Simulation summary

neutral Pd atom interacting with a neutral Pb atom in vacuum, energies in the center-of-mass system, collision at zero impact parameter, lowest state found by scalar-relativistic CCSD(T) (remark: not checked against measurements; lacks spin-orbit coupling, which matters here) → distance of closest approach r_0 at E = 1 eV 1.971 angstrom, distance of closest approach r_0 at E = 3 eV 1.894 angstrom, distance of closest approach r_0 at E = 10 eV 1.738 angstrom, distance of closest approach r_0 at E = 30 eV 1.536 angstrom, distance of closest approach r_0 at E = 100 eV 1.270 angstrom